Al2GaIn2As5 in Cm / DFT (LDA) (remark: doubtful: it includes the strain energy of another functional's geometry) / E_form: -0.32 eV/atom
ordered ThSi0.5Ge0.5(0 1 0) surface in Pmc2_1, 11.7-Å-thick slab / DFT-PBEsol / density of states within about 0.2 eV of the Fermi energy: 0.906 states/eV per atom
B2 CuY(1 1 0) surface, 14.5-Å-thick slab / DFT-r2SCAN / electron work function: 3.25 eV
Ti3Zn2O8(0001) surface in R-3m, 9.4-Å-thick slab / DFT-PBEsol / E_vac − E_CBM: 4.31 eV
ordered Si0.5Ge0.3Sn0.2 in R3m / DFT-PBEsol / density of states within about 0.4 eV of the Fermi energy: 0.076 states/eV per atom
Zn2CdSe3(10-10) surface in P6_3mc, 10.6-Å-thick slab / DFT-r2SCAN / surface energy per unit area: 0.32 J/m2
HfZrVN3 in P3m1, (11-20) surface, 7.9 Å film / DFT-PBE (remark: doubtful) / electron work function: 3.42 eV
Al3Y2As2, thin film exposing the (001) face, about 14 Å thick, orientation given in the ordered crystal's axes, with phosphorus in place of the outermost arsenic / DFT-PBEsol / mean NN distance: 2.659 Å / thickness between the outermost atoms: 11.88 Å / nearest-neighbour distance from a substitution site to the rest of the slab: 2.494 Å